DFT results

Compound  Symmetry  Case  Method  Remark  Result
monoclinic ZrO2  P21/c, #14  Zr(i) center, charge +1, spin 1/2, about C1 symmetry, nucleus: Zr with 7 O at 2.05 to 2.28 Å, 5.32 Å from the atom with the most spin  PBEsol on HSE06 geometries  not checked against measurements  e²qQ/h (⁹¹Zr) -26.9 MHz
atomic oxygen incorporated interstitially just below the (0001)-oriented Ru surface  -  adsorbate density 5.2 O nm⁻² (3/cell), lowest-energy position of the weakest-bound atom for depths from 2.15 to 4.3 Å, remaining adsorbates on the surface  r2SCAN+rVV10 on rescaled rev-vdW-DF2 geometries  the same calculation in rev-vdW-DF2 missed its lab check on pure metals  energy referenced to oxygen adsorbed on the surface 3.75 eV
single V atom on a freestanding h-BN monolayer with a tetravacancy made by removing one nitrogen atom and its three nearest neighbours  -  relaxed adsorbed position, 68 atoms per periodic cell of the sheet  r2SCAN+rVV10  -  E_HOMO vs. vacuum level on the side with the atom -5.92 eV; lowest unoccupied level relative to vacuum on the atom side -5.26 eV
wurtzite AlN  P63mc, #186  (Va(Al) + Y(Al)) complex, total magnetization (μB): 2 for q = -1, 1 for q = -2, metastable minimum for q = -1  DFT (r2SCAN)  from an extrapolated curve; such barriers missed their lab check, and real ones can be far lower  classical barrier for hole capture at charge state -2 (configuration-coordinate diagram) 1.10 eV
clean Mo(110)  -  tricarbonyl(trimethylenemethane)ruthenium adsorbed on a full inhibitor layer of aniline (bound by aniline → C6H6N* + ½ H2; 2.6 per nm²), in-plane cell area 1.54 nm²  rev-vdW-DF2//r2SCAN+rVV10  not checked against measurements  molecular ΔE_ads (negative for binding) -0.43 eV
Nb on W's site beside N on S's site in free-standing monolayer 2H-WS2  -  -  r2SCAN+rVV10+SOC  such values missed their lab check  (1-/0) defect level above the top of the valence band 0.66 eV; (1-/0) defect level below the bottom of the conduction band 1.05 eV; (0/-1) charge transition level relative to the vacuum level -5.06 eV; (2-/1-) defect level above the top of the valence band 1.75 eV; (2-/1-) defect level below the bottom of the conduction band -0.04 eV; (-1/-2) charge transition level relative to the vacuum level -3.98 eV
low-density amorphous InGaZnO4 (4.75 g/cm³)  -  O atom (neighbours Ga at 1.84 Å (which has 4 O), Zn at 1.94 Å (4 O), In at 2.12 Å (5 O)), undefected host, quenched structure no. 8  LAK ΔSCF on r2SCAN geometries  not checked against measurements; a learned potential made the glass  O 1s XPS binding energy shift vs. the mean over O atoms in the defect-free film -0.19 eV
reaction GeF4(NH3)(g) + e⁻ → GeF4⁻(g) + NH3⁺(g) + e⁻  -  -  PBE0-D3(BJ)//ωB97X-D3(BJ)  not checked against measurements  thermochemical threshold at 0 K 9.25 eV
cyclo[C(CHCH)CHCHCHCH]* + * → cyclo[C(CHC)CHCHCHCH]* + H* over Ni(111)  -  -  optB88-vdW//rev-vdW-DF2  not checked against measurements  reaction energy at infinite separation of the adsorbed species -0.01 eV
non-crystalline SiO2 with 4.1 surface OH groups per square nanometer  -  triethylaluminium adsorbed, 1.45 nm² slab cell, gas phase at 10 Pa  transition-state theory on optB88-vdW//r2SCAN+rVV10  not checked against measurements; one patch of a glass that a learned potential made; the slab has a lower form  log10 of the fractional coverage of physisorbed or chemisorbed intact molecules in equilibrium with the gas at 250 °C, not counting reactions -4.5
otherwise clean Si(001)-2×1  -  reaction H* + H* → H2(g) (recombinative desorption) at neighbouring atoms of two dimers in one row (Si-H and Si-H), 2.36 nm² cell  transition-state theory on HSE06-D3(BJ)//r2SCAN+rVV10  r2SCAN+rVV10 missed its lab check on barriers; a bare dimer is flat rather than buckled in some state; the reference surface relaxed to a lower form  base-10 logarithm of the barrier-crossing rate constant in s⁻¹ at 400 °C -2.3; base-10 logarithm of the barrier-crossing rate constant in s⁻¹ at 600 °C 1.4; base-10 logarithm of the barrier-crossing rate constant in s⁻¹ at 800 °C 3.8; base-10 logarithm of the barrier-crossing rate constant in s⁻¹ at 1000 °C 5.4
the reaction Ti(N(CH3)2)2Cl2* + H* → Ti(N(CH3)2)Cl2* + HN(CH3)2* on Si-terminated C54-TiSi2(111)  -  -  harmonic transition-state theory on r2SCAN+rVV10//rev-vdW-DF2  the same calculation in rev-vdW-DF2 missed its lab check on barriers  log₁₀(k_1/s⁻¹), forward step, per site with θ = 1 for each adsorbed reactant, T = 200 °C -0.1; log₁₀(k_1/s⁻¹), forward step, per site with θ = 1 for each adsorbed reactant, T = 300 °C 2.4; log₁₀(k_1/s⁻¹), forward step, per site with θ = 1 for each adsorbed reactant, T = 400 °C 4.1; log10 of the backward rate constant in site⁻¹ s⁻¹ at 300 °C and unit coverages 3.3